Calculated properties

crystal  system  method  remark  d_min(Sb–X), X = any neighbouring atom [angstrom]
isolated Sb atom dissolved in sp²-bonded a-BN  charge state +1, ground-state site in each structural model, averaged over models  DFT (r2SCAN)  this method missed its lab check; the glass is a bond-switching model; the guest binds to a flaw of the glass in some cells  2.13